Li(110) [Im-3m] on top of HfN(100) [Fm-3m], coincidence cell 2 by r2SCAN+rVV10 => work of separation per unit area 1.57 J/m², smallest cross-interface atomic separation 1.98 Å, ΔΦ (film relative to the substrate) 1.12 eV
Li(110) [Im-3m] on top of HfGe2(021) [Cmcm], coincidence cell 3 by r2SCAN+rVV10 => work of separation per unit area 1.81 J/m², smallest cross-interface atomic separation 2.47 Å, ΔΦ (film relative to the substrate) -1.43 eV
La2Si2O7(011) [P2_1/c] on top of LiBr(110) [Fm-3m], coincidence cell 2 by r2SCAN+rVV10 => work of separation per unit area 1.02 J/m², smallest cross-interface atomic separation 1.91 Å, interfacial dipole energy -3.34 eV
P4/nmm BaHI(001) on I-42d ZnGeP2(100) by r2SCAN+rVV10 => work of separation per unit area 0.270 J/m², smallest cross-interface atomic separation 3.19 Å, interfacial dipole energy -0.0541 eV
LaOF(001) [P4/nmm] on top of SrTiO3(100) [Pm-3m] by r2SCAN+rVV10 => work of separation per unit area 2.00 J/m², smallest cross-interface atomic separation 1.96 Å, interfacial dipole energy 0.160 eV
Fm-3m YP(100) on Fd-3m YPt2(100) by r2SCAN+rVV10 => work of separation per unit area 2.21 J/m², smallest cross-interface atomic separation 2.58 Å, ΔΦ (film relative to the substrate) -0.402 eV
WC(11-20) [P-6m2] on top of PtSe2(0001) [P-3m1] by r2SCAN+rVV10 => work of separation per unit area 1.40 J/m², smallest cross-interface atomic separation 2.52 Å, ΔΦ (film relative to the substrate) -0.207 eV
RuO2(100) [P4_2/mnm] on top of BaF2(110) [Fm-3m] by r2SCAN+rVV10 (remark: this method failed a lab check: work of separation) => work of separation per unit area 0.598 J/m²
Be(10-10) [P6_3/mmc] on top of LaAlO3(110) [Pm-3m] by r2SCAN+rVV10 (remark: this method failed a lab check: work of separation) => work of separation per unit area 1.37 J/m²
P-3m1 BaMg2Bi2(0001) on F-43m CdSe(110) by r2SCAN+rVV10 => work of separation per unit area 0.705 J/m², smallest cross-interface atomic separation 2.52 Å, interfacial dipole energy -1.20 eV
Ag(100) [Fm-3m] on top of XeF2(101) [I4/mmm] by r2SCAN+rVV10 (remark: this method failed a lab check: work of separation) => work of separation per unit area 2.15 J/m²
F-43m CdTe(110) on P43212 Cu2S(100) by r2SCAN+rVV10 => work of separation per unit area 0.341 J/m², smallest cross-interface atomic separation 2.60 Å, interfacial dipole energy -0.0876 eV
Fm-3m Al(110) on Pm-3m ScPt(110) by r2SCAN+rVV10 => work of separation per unit area 2.53 J/m², smallest cross-interface atomic separation 2.47 Å, ΔΦ (film relative to the substrate) 0.546 eV
Hf3AlN(021) [Cmcm] on top of InBO3(10-11) [R-3c] by r2SCAN+rVV10 (remark: this method failed a lab check: work of separation) => work of separation per unit area 3.11 J/m²
In(101) on SiO2(100) (rutile structure) by r2SCAN+rVV10 (remark: this method failed a lab check: a work of adhesion's change between two substrates) => interface separation energy 0.260 J/m², work of adhesion (capped at twice the metal surface energy) 0.264 J/m², equilibrium wetting angle θeq 119 deg; vs measured: In on SiO2: work of adhesion = 0.208 J/m² (429 K, liquid metal, in ultrahigh vacuum, sessile drop)
P63/mmc Ta4AlC3(0001) on Im-3m W(110) by r2SCAN+rVV10 => work of separation per unit area 5.51 J/m², smallest cross-interface atomic separation 2.67 Å, ΔΦ (film relative to the substrate) -0.0700 eV
Pt3Sn(111) on a Sr-terminated orthorhombic perovskite-type SrSnO3(010) substrate by r2SCAN+rVV10 (remark: this method failed a lab check: a work of adhesion's change between two substrates) => interface separation energy 1.16 J/m², work of adhesion (capped at twice the metal surface energy) 1.16 J/m², equilibrium wetting angle θeq 109 deg
P6/mmm NbAu2(10-10) on P63/mcm Y5Si3(10-10), fit 3 by r2SCAN+rVV10 => work of separation per unit area 3.28 J/m², smallest cross-interface atomic separation 2.34 Å, ΔΦ (film relative to the substrate) 1.76 eV
BaNb4O6(001) [P4/mmm] on top of BaAg5(0001) [P6/mmm] by r2SCAN+rVV10 => work of separation per unit area 1.56 J/m², smallest cross-interface atomic separation 2.71 Å, ΔΦ (film relative to the substrate) 0.144 eV
Pt(111) [Fm-3m] on top of Ti6Ge5(110) [Ibam] by r2SCAN+rVV10 => work of separation per unit area 4.82 J/m², smallest cross-interface atomic separation 2.33 Å, ΔΦ (film relative to the substrate) 1.23 eV
SrBi2O4(100) [C2/m] on top of NdAlO3(10-14) [R-3c], coincidence cell 2 by r2SCAN+rVV10 => work of separation per unit area 0.442 J/m², smallest cross-interface atomic separation 2.52 Å, interfacial dipole energy -0.900 eV
TiO2(100) [P4_2/mnm] on top of MoSe2(0001) [P6_3/mmc], coincidence cell 2 by r2SCAN+rVV10 => work of separation per unit area 0.299 J/m², smallest cross-interface atomic separation 3.13 Å, interfacial dipole energy 0.351 eV
PdTe2(0001) [P-3m1] on top of HfO2(111) [Fm-3m] by r2SCAN+rVV10 (remark: this method failed a lab check: work of separation) => work of separation per unit area 0.345 J/m²
I4/mmm Gd2BiO2(103) on R-3m RbDyS2(10-14) by r2SCAN+rVV10 (remark: this method failed a lab check: work of separation) => work of separation per unit area 1.20 J/m²